a tetragonal PbZr0.5Ti0.5O3(001) thin film (space group P4mm) with nickel (001) top and bottom electrodes shorted together (17 cation planes thick, ending in PbO, ordered alloy, fcc Ni strained to fit the film, single domain) was studied in PBEsol on r2SCAN+rVV10 geometries (remark: the same calculation in HSE06 missed its lab check; an interface reacted), where its EC − EF at the interface that the polarisation points away from equals 1.07 eV, its Φn (P pointing toward the interface) equals 0.90 eV, its φBp at the interface where P points from the electrode into the film equals 1.32 eV and its hole barrier height for polarization directed toward the interface equals 1.48 eV. a ferroelectric o-phase (Pca21) HfO2 (001) layer between two grounded Ti-terminated TiN (111) contacts (8 cation planes thick, rock-salt TiN strained to fit the film, abrupt single-domain model, polarization counted from cubic fluorite, with 1 O added for each outermost cation at its top interface, polarized away from the top interface) was studied in LDA on r2SCAN+rVV10 geometries (remark: the same calculation in HSE06 missed its lab check), where its EC − EF at the interface that the polarisation points away from equals 1.29 eV, its Φn (P pointing toward the interface) equals 1.07 eV, its φBp at the interface where P points from the electrode into the film equals 3.00 eV and its hole barrier height for polarization directed toward the interface equals 3.22 eV.